Calculated properties

Within r²SCAN+rVV10, a surface Ta atom (bonded to 5 N, and to S of the adsorbate; 0.6 Å below the adsorbate-free surface's top heavy atom) beside intact adsorbed MeSH on bare cubic TaN(100), distorted (coverage 0.65 per nm²) (remark: the thin slab distorts; the surface is metastable, as it has a lower form) is found to have a smallest bond length d(Ta–N) of 2.19 angstrom, a largest bonded Ta–N distance of 2.29 angstrom and a distance from surface Ta to the bonded S atom of the adsorbate of 2.62 angstrom.